Within HSE06 hybrid DFT, the Sc–Mg complex (Sc_{Si}–Mg_{Si}) in 4H-silicon carbide (4H polytype, charge -1, spin 1, on the hexagonal site of Si and the quasi-cubic site of Si, about C1 symmetry, nucleus: Sc with 4 C at 2.10 to 2.18 Å, part of the defect, 2.1 Å from the atom with the most spin) (remark: transition-metal guests' couplings missed their lab check; the ground state is unsure) is found to have an A(⁴⁵Sc) principal value of smallest magnitude of 7.54 MHz, a scandium-45 principal hyperfine parameter of second-largest magnitude of 9.22 MHz, a largest-magnitude principal value of the ⁴⁵Sc hyperfine tensor of 50.5 MHz and a core-polarization contribution to the ⁴⁵Sc isotropic hyperfine coupling constant of -6.34 MHz.